Compound, Case, Theory, Remark, Result
amorphous SiO2 with 4.1 OH per nm², "reaction O-H* + Ru(EtCp)2 → O-Ru(EtCp)* + EtCpH (Ru(EtCp)2 = bis(ethylcyclopentadienyl)ruthenium) at a full inhibitor layer of bis(dimethylamino)dimethylsilane (bound by SiMe2(NMe2)2 + H* → SiC4H12N* + C2H7N; 2.1 per nm²), less one molecule per cell,, 1.45 nm² cell, gas at 10 Pa", transition-state theory on ωB97M-V//r²SCAN+rVV10, not checked against measurements; one patch of a glass that a learned potential made; the reference layer relaxed to a lower form; the slab has a lower form; with estimated vibrations, log10 k in s⁻¹ for the product desorption step at 250 °C 7.3; log10 of the reaction probability at 250 °C -21.0
amorphous HfO2 surface with an OH density of 6.7 nm⁻², "reaction OH* + toluidine → C7H8N* + H2O (toluidine = p-toluidine), supercell area 1.19 nm², p_gas = 10 Pa", transition-state theory on rev-vdW-DF2//r²SCAN+rVV10, not checked against measurements; one patch of a glass that a learned potential made, log10 k in s⁻¹ for the product desorption step at 250 °C 9.2